Relaxed structures from a DFT study of a free-standing (111) film of 3 cation layers cut from polar orthorhombic (Pca21) Hf0.5Zr0.5O2; polar axis c, Hf and Zr in alternate planes, with 4 × (O replaced by 2 F) on each face per 45 Å² cell

They can include metastable forms, forms that only their symmetry keeps from distorting, and reference structures, such as a clean host or a free molecule. Many lattices were held, and may come from another functional. Learned potentials proposed many of the starting structures, and made any amorphous part.

A film (16 F, 6 Hf, 16 O and 6 Zr atoms), relaxed in r2SCAN+rVV10:
44
Lattice="7.1419 0 0 3.5415 6.3552 0 0 0 25" pbc="T T F"
F 3.439 4.592 7.014
F 5.786 1.52 7.699
F 8.451 3.301 8.206
F 5.784 4.451 8.3
F 8.795 5.649 8.741
F 0.814 0.165 8.819
Zr 3.546 4.494 8.871
O 3.681 2.483 8.959
Hf 5.253 1.324 9.525
Zr 1.823 1.779 9.642
Hf 7.233 4.435 9.732
O 6.884 2.451 9.94
O 3.412 0.17 10.187
O 9.175 3.778 10.459
F 4.996 4.478 10.525
F 9.946 6.33 10.816
O 1.564 1.51 11.616
O 4.72 1.992 11.554
O 7.169 4.418 11.849
Zr 3.539 0.408 12.388
Hf 8.837 3.367 12.612
Zr 5.324 3.648 12.649
O 3.395 4.411 12.735
Hf 7.183 0.203 12.778
O 5.4 5.756 12.931
O 8.74 6.066 13.312
O 6.945 2.279 13.369
O 2.99 1.981 13.65
O 0.165 0.181 14.833
O 5.191 3.71 14.762
O 8.577 3.709 14.877
F 6.83 5.909 15.085
F 5.008 1.384 15.158
Zr 6.93 2.4 15.484
Hf 3.384 2.756 15.551
Zr 8.968 5.7 15.593
F 1.77 1.49 16.116
Hf 5.124 5.553 16.176
O 3.358 4.583 16.396
F 6.412 3.873 16.818
F 6.58 1.095 16.962
F 3.945 2.122 17.249
F 8.091 5.739 17.267
F 5.249 5.967 17.986

A film (16 F, 6 Hf, 16 O and 6 Zr atoms), relaxed in r2SCAN+rVV10:
44
Lattice="7.1419 0 0 3.5415 6.3552 0 0 0 24.5" pbc="T T F"
F 3.398 4.814 7.006
F 6.055 1.67 7.743
F 8.198 3.27 8.078
F 5.846 4.537 8.149
F 8.675 5.786 8.407
F 1.132 0.371 8.491
O 3.779 2.72 8.809
Zr 3.618 4.842 8.861
Hf 5.248 1.37 9.442
Zr 2.015 1.978 9.408
Hf 7.293 4.674 9.534
O 3.472 0.327 9.992
F 6.826 2.673 10
O 9.19 3.966 10.173
O 6.582 0.099 10.416
F 5.144 4.644 10.358
O 1.708 1.701 11.391
O 4.68 2.133 11.386
O 7.282 4.607 11.668
Zr 3.54 0.598 12.318
Hf 7.185 0.29 12.358
Zr 5.414 3.806 12.398
Hf 8.88 3.479 12.48
O 3.424 4.517 12.51
O 5.411 5.904 12.642
O 6.93 2.279 13.009
O 5.278 0.024 13.188
O 2.929 2.051 13.703
O 8.226 4.023 14.344
O 5.49 3.894 14.396
O 0.335 0.24 14.697
F 6.766 6.205 14.888
Zr 6.87 2.49 15.073
Zr 9.083 5.675 15.249
F 3.347 4.01 15.475
O 5.213 1.374 15.597
Hf 3.293 1.895 15.837
Hf 5.082 5.298 15.876
F 8.447 2.37 16.34
F 6.144 3.77 16.716
F 8.167 5.29 16.875
F 2.458 0.369 17.016
F 3.545 5.779 17.027
F 3.789 2.683 17.494

A film (16 F, 6 Hf, 16 O and 6 Zr atoms), relaxed in r2SCAN+rVV10:
44
Lattice="7.1419 0 0 3.5415 6.3552 0 0 0 26.6" pbc="T T F"
F 3.388 4.605 7.025
F 5.806 1.753 7.841
F 8.121 3.184 8.294
F 5.644 4.522 8.469
O 3.526 2.506 8.889
Zr 3.377 4.59 8.895
O 8.728 5.688 8.858
F 0.582 0.288 8.958
Hf 5.045 1.293 9.52
Zr 1.79 1.798 9.684
Hf 7.24 4.609 9.704
O 3.221 0.241 10.148
F 6.629 2.558 10.158
O 9.038 3.709 10.503
F 4.641 4.651 10.661
F 6.088 0.19 11.055
O 4.337 2.122 11.539
O 1.42 1.439 11.65
O 7.075 4.586 11.808
Zr 3.339 0.428 12.402
Zr 5.117 3.698 12.644
Hf 8.632 3.366 12.667
Hf 7.099 0.233 12.883
O 3.119 4.526 12.886
O 5.301 5.731 13.139
O 6.766 2.311 13.191
O 4.966 0.117 13.528
O 2.631 1.931 13.827
O 4.873 3.25 14.604
O 7.98 4.053 14.567
O 7.083 0.364 14.91
Zr 6.688 2.425 15.307
Zr 8.913 5.708 15.461
Hf 3.385 2.205 15.667
F 6.641 6.325 15.656
O 5.144 1.331 16.173
F 3.033 4.138 16.196
F 1.357 2.167 16.315
F 6.163 3.856 16.914
F 8.208 5.34 17.401
F 4.298 6 17.577
F 3.126 1.34 17.75
Hf 6.18 5.738 17.746
F 6.334 5.339 19.575

A film (16 F, 6 Hf, 16 O and 6 Zr atoms), relaxed in r2SCAN+rVV10:
44
Lattice="7.1419 0 0 3.5415 6.3552 0 0 0 25" pbc="T T F"
F 3.504 4.473 7.006
F 5.948 1.666 7.796
F 8.33 3.132 8.246
F 5.849 4.457 8.344
F 0.818 0.178 8.831
O 8.834 5.611 8.809
O 3.678 2.429 8.91
Zr 3.506 4.526 8.871
Hf 5.202 1.2 9.483
Zr 1.92 1.727 9.645
Hf 7.344 4.532 9.668
F 6.846 2.445 10.035
O 3.37 0.167 10.188
O 2.056 3.676 10.471
F 4.921 4.453 10.54
F 6.449 0.037 10.869
O 4.73 1.95 11.519
O 1.544 1.477 11.623
O 7.184 4.403 11.797
Zr 3.551 0.397 12.424
Hf 8.831 3.34 12.601
Zr 5.32 3.632 12.613
Hf 7.208 0.185 12.799
O 3.39 4.394 12.752
O 5.419 5.724 12.942
O 8.749 6.057 13.326
O 6.946 2.279 13.358
O 3.004 1.966 13.646
O 5.198 3.693 14.753
O 0.166 0.188 14.852
O 8.587 3.695 14.883
F 6.84 5.89 15.072
F 5.009 1.372 15.179
Zr 6.927 2.413 15.481
Hf 3.398 2.759 15.553
Zr 8.974 5.688 15.59
F 1.804 1.469 16.103
Hf 5.137 5.562 16.182
O 3.369 4.588 16.395
F 6.425 3.9 16.813
F 6.609 1.15 16.982
F 3.957 2.155 17.262
F 8.1 5.777 17.264
F 5.246 5.972 17.994
